| crystal | symmetry | theory | result |
|---|---|---|---|
| RbAgHgBr5 | C2/c | r2SCAN+rVV10 | volume per atom 33 A^3/atom |
| tetragonal Ca2Ni4RhSb3 | P-4m2, tetragonal | r²SCAN | minimum Ni–Sb interatomic distance 2.48 Å; minimum Ni–Rh interatomic distance 2.50 Å; minimum Ca–Ni interatomic distance 3.22 Å |
| alpha-AlF3 | R-3c, rhombohedral | r²SCAN | V_zz at the Al nucleus -0.085 ×10²¹ V/m²; EFG asymmetry parameter η at the Al site 0.00; magnitude of e²qQ/h at the Al site 0.301 MHz; highest Al NQR frequency 0.090 MHz; V_zz at the F nucleus 11.9 ×10²¹ V/m²; EFG asymmetry parameter η at the F site 0.12 |
| HfZr6Ti | Amm2 | r²SCAN | total DOS at the Fermi energy calculated with SOC 0.78 per eV per atom; cohesive energy with SOC 5.49 eV per atom |
| V6IrAs | Pm-3 | r²SCAN | single-crystal elastic constant C11 405 GPa; single-crystal elastic constant C12 135 GPa; single-crystal elastic constant C44 94.5 GPa |
| Cu4Ti7S16 | R3m | r²SCAN | minimum Cu–S interatomic distance 2.23 Å; minimum Ti–S interatomic distance 2.36 Å |
| monoclinic K2BiScSe4 | P2/m, monoclinic | r2SCAN+rVV10 | electron density-of-states effective mass 1.8 m_e; effective density of states at the conduction band edge at 300 K 6e+19 cm⁻³; energy separation between the two lowest conduction bands 0.09 eV; hole mass 0.91 m_e; effective hole mass for density of states calculations 1.3 m_e; effective density of states at the valence band edge at 300 K 3.6e+19 cm⁻³ |
| tetragonal ordered SrMg0.5Zn1.5Sn2 | P-4m2, tetragonal | r²SCAN | magnitude of e²qQ/h at the Mg site 4.15 MHz; highest Mg NQR frequency 1.24 MHz |